- O vacancy decorated with NH near the interface of amorphous HfO2 on amorphous In2O3, 1.3 Å into the a-In2O3 from interface 1: HSE (remark: one site in one model; one charge is only metastable; the glass itself may hold the carrier; the passivant doesn't stay bonded at the defect; the defect moves or rebonds away from this site; an unsure charge correction; its depth differs with its charge; this method missed its lab check) thermodynamic transition level ε(+5/0) relative to the valence band maximum of amorphous In2O3 2.07 eV